First-principles data

Q: What does DFT (PBEsol) give for TaSbO5 in I4mm (at 20 GPa)?
A: The lattice constant a is 5.254 angstrom, the c is 7.881 angstrom, the crystallographic density Dx is 5.842 g/cm^3, the mean NN distance is 1.823 angstrom and the volume strain εV is -15.61 %.